phosphorus substituted for aluminum at the symmetrical Σ11 (113)[11̄0] tilt boundary in Al₃Sc with the L1_2 structure, one solute per 1.11 nm² of GB, occupying the most loosely packed Al site by r2SCAN (remark: not checked against measurements) → E_seg vs. substitutional solute in bulk Al₃Sc (E_seg < 0: segregation favored) -0.28 eV